Simulation summary

formula, symmetry, theory, result
Pt₂Pb₅, "R-3m, #166", PBEsol, elastic stiffness c33 79.46 GPa; elastic stiffness c44 25.14 GPa; ν (Hill average) 0.386; polycrystalline longitudinal sound velocity 2.694 km/s; shear sound speed (polycrystalline) 1.160 km/s; ΘD (elastic) 131.2 K
Hf₆CrSn₂, "P-62m, #189", WC, DOS near EF (about ±0.2 eV) 0.890 states/eV per atom